## NbPt(110) (Pmmn)
r²SCAN results
specific surface energy: 2.22 J m⁻²

## P4S3I2 (Pnma), (031) surface
r2SCAN+rVV10 results
specific surface energy: 0.19 J m⁻²

## YHf2Au7(110) (P4/nmm)
r²SCAN results
specific surface energy: 1.11 J m⁻²

## ordered InSe0.75S0.25(0001) (P63mc)
r2SCAN+rVV10 results
specific surface energy: 0.13 J m⁻²